Simulation summary

C on O's site next to interstitial Cu in alpha-quartz SiO2 [P3221] (charge +2, spin 1/2, about C1 symmetry) was studied in HSE06 (remark: may be spin-contaminated), where its sum of C atomic spin populations equals 1.29 electrons, its sum of Cu atomic spin populations equals -0.43 electrons, its sum of O atomic spin populations equals 0.09 electrons and its sum of Si atomic spin populations equals 0.04 electrons. Within ωB97M-V/SMD//B3LYP-D4, the In(OH)2(H2O)-PH2 cluster (model of InP) at the intermediate of In-P bond scission by H3O⁺ acid hydrolysis in water (4 further explicit waters, etchant at 1 mol/L, hydrolysis; at this point: with the bond whole and no new group other than water on the metal) is found to have a Wiberg bond index of the In–P bond to the leaving group of 0.48, an IAO partial charge of the central In of 1.49 e and an IAO charge q(P) of the leaving atom of 0.21 e. The reaction O-H* + AlMeCl2 → O-AlCl2* + CH4 (first ligand exchange) on hydroxylated α-Al2O3(0001), with 15.3 bridging OH per nm² (1.37 nm² supercell) was studied in rev-vdW-DF2//r²SCAN+rVV10 (remark: not checked against measurements), where its ΔE_ads of the pre-reaction complex (negative when bound) equals -2.25 eV, its reaction energy from separated reactants to separated products equals -2.91 eV, its net energy change from isolated reactants to isolated products at the most favorable site examined equals -3.23 eV, its reaction energy ΔE from non-interacting reactants to adsorbed products, desorption not included equals -3.13 eV and its ΔE for desorption of the volatile product equals 0.21 eV. The removal of one surface atom as HfF(g) on initially bare HfN(100), after adsorbing 29.4 F per nm² (0.81 nm² cell) was studied in r²SCAN+rVV10 (remark: not checked against measurements; a rebuilt layer, which a real surface needn't reach; an upper bound; the slab may be too thin), where its energy cost of removal at the easiest site found, with any ligands abstracted from the surface equals 13.27 eV.